## NiAgSb2 (space group P-3m1)
vdW-DF-C09 results
formation energy: 0.0 eV/atom